{"compound": "Ho2Sn2O7", "space_group": "Fd-3m", "method": "DFT (r2SCAN)", "D_calc [g/cm3]": 8.11, "energy above the lowest-energy combination of other phases [meV/atom]": -57}
{"compound": "Ca2ZrO4", "space_group": "Pbam", "method": "G0W0 with spin-orbit coupling", "calculated band gap [eV]": 6.23}
{"compound": "Ir2ZnSi", "space_group": "Fm-3m", "system": "(110) surface", "method": "RPBE", "DFT-RPBE adsorption energy E_ads of H [eV]": -0.50, "RPBE adsorption energy of OH [eV]": 0.21, "RPBE adsorption energy difference ΔE_H − ΔE_OH [eV]": -0.71}
{"compound": "GdPt4In", "space_group": "F-43m", "method": "DFT (r2SCAN)", "D_calc [g/cm3]": 15.89, "energy above the lowest-energy combination of other phases [meV/atom]": 10, "cohesive energy per atom [eV atom⁻¹]": 5.72, "DOS at E_F [per eV per atom]": 0.55}
{"compound": "SmTiCo11", "space_group": "Imm2", "system": "(011) surface", "method": "DFT (r2SCAN)", "surface energy γ [J/m^2]": 2.11}
{"compound": "Cu3BeS4", "space_group": "I-42m", "system": "(102) surface, slab: large", "method": "DFT (r2SCAN)", "DFT-r2SCAN adsorption energy of atomic oxygen [eV]": 0.84}
{"compound": "LiPr2Zn16", "space_group": "R3m", "method": "DFT (r2SCAN)", "formation energy per atom [eV atom⁻¹]": -0.30}
{"compound": "CdHfN2", "space_group": "P3m1", "system": "(11-20) surface", "method": "DFT (r2SCAN)", "valence band maximum below the vacuum level [eV]": 4.37}